Simulation summary

DD-PBE0 gives Cl on O's site in amorphous InGaZnO4 (cooled at 270 K/ps) (at an O site originally bonded to Ga at 1.83 Å, Zn at 2.02 Å, In at 2.14 Å, In at 2.21 Å) (remark: a learned potential made the glass; not checked against measurements; one site in one model) a Fermi level, counted upwards from the conduction band minimum, at which the ion takes two electrons and parts into a neutral O vacancy and a distant ion (charge +1) of -0.73 eV.